## Sr3Al2O6 (space group C2/m)
AFQMC on cohesion (against r2SCAN) results
auxiliary-field quantum Monte Carlo correction to the cohesive energy: -0.06 eV per atom

## (10-10)-oriented ThFeCo4 surface (space group P-6m2)
DFT (r2SCAN) results
surface formation energy: 1.8 J/m^2

## In2Sb2Te5 (space group P-3m1)
vdW-DF-cx results
net spin moment: 0.0 μB per atom

## SrNi2P4 (space group Fddd)
DFT (r2SCAN) results
shear modulus: 56 GPa
modulus of elasticity: 145 GPa